DFT results

| Compound | Symmetry | System | Method | Calculated band-gap energy [eV] |
|---|---|---|---|---|
| GaAlB2N4 | R3m | - | AM05 | 2.61 |
| cubic dicalcium germanide | - | biaxially strained by -0.75% in the (001) plane | LC-ωPBE | 4.77 |
| Al1 N1 Si1 Ti1 | #186 | - | r2SCAN | 0.00 |
| H2Sn2SOI2 | Cm | - | HSE06 | 2.37 |
| Ca1 Mo2 O4 | #141 | - | r2SCAN0 | 3.77 |
| Cu1 Sn1 Zr1 | #186 | - | MGGAC | 0.00 |
| Mg2Cd2HgTe5 | Imm2 | -0.8% biaxial strain in the (100) plane | HSE06 | 1.79 |
| Ba1 Cl1 S1 Tl1 | #160 | - | r2SCAN+rVV10 | 3.01 |
| B2 Co2 Ta1 | #139 | - | TASK | 0.00 |
| Ga4 O8 Si1 | #12 | - | HSE06 | 4.59 |
| PNO | Cc | - | DSH | 8.72 |
| ullmannite-type IrBiS | - | - | PBEsol | 0.69 |